Simulation summary

Formula & Functional & Thermal trap depth of the first electron [eV] & Relaxation energy of the first added electron [eV] & U parameter of the defect centre [eV] & Binding energy [eV] \\
\hline
defect complex of a threefold-coordinated vacancy with adjacent titanium and magnesium impurities in HfO₂ at Δμ(O) = −3 eV & r2SCAN (Freysoldt) & 1.47 & 0.958 & 0.739 & 2.30 \\